Simulation summary

With r2SCAN meta-GGA, we obtain for Sc4GeS3 (R-3m) (spin-orbit: if heavy) a logarithmic mean energy of the phonons that couple in r2SCAN, with any correction for spin-orbit coupling of 18.4 meV, a London penetration depth without defects in r2SCAN, with any correction for spin-orbit coupling of 65 nm, a coherence length without defects of 317 nm, a spread of the superconducting gap over the Fermi surface in r2SCAN, with any correction for spin-orbit coupling of 95 % and a product of λ and the phonons' mean square energy in r2SCAN, with any correction for spin-orbit coupling of 251 meV².

Calculations on Sc8N5 (R-3m) (spin-orbit: if heavy) with r2SCAN meta-GGA yield a logarithmic mean energy of the phonons that couple in r2SCAN, with any correction for spin-orbit coupling of 37.0 meV and a product of λ and the phonons' mean square energy in r2SCAN, with any correction for spin-orbit coupling of 485 meV².

Calculations on MoNiB2 (Pnma) (spin-orbit: if heavy) with r2SCAN meta-GGA yield a logarithmic mean energy of the phonons that couple in r2SCAN, with any correction for spin-orbit coupling of 25.8 meV and a product of λ and the phonons' mean square energy of 389 meV².

With r2SCAN meta-GGA, we obtain for Cu2ZrGa (Fm-3m) (spin-orbit: if heavy) a logarithmic mean energy of the phonons that couple in r2SCAN, with any correction for spin-orbit coupling of 9.9 meV, a London penetration depth without defects in r2SCAN, with any correction for spin-orbit coupling of 43 nm, a coherence length without defects in r2SCAN, with any correction for spin-orbit coupling of 1189 nm and a product of λ and the phonons' mean square energy in r2SCAN, with any correction for spin-orbit coupling of 90 meV².